DFT results

SiH3 adsorbed on Si-terminated CoSi2(111) precovered with 0.7 iPr-dad per nm², 1.49 nm² cell, iPr-dad: 1,4-diisopropyl-1,4-diazabutadiene / rev-vdW-DF2 / net Bader charge of the adsorbate: -0.02 e / work function change upon adsorption, ΔΦ: 0.13 eV / highest unscaled harmonic adsorbate frequency ω_max: 2054 1/cm